r2SCAN predicts that a Zn atom (neighbours O at 1.92, 1.94, 1.97 and 2.17 Å; nearest metal Ga at 2.91 Å; 2.41 Å from the defect) at interstitial H (charge +1; as a hydroxyl; nearest metals Zn at 2.3 Å, Zn at 2.4 Å, Ga at 2.5 Å, Zn at 2.5 Å and Zn at 2.6 Å) in non-crystalline Ga-Zn oxide of metal composition Ga:Zn = 1:2 (remark: such values missed their lab check; a learned potential made the glass) has a C_Q (e²qQ/h) of ⁶⁷Zn of 22.7 MHz and a quadrupolar asymmetry parameter ηQ of 0.32.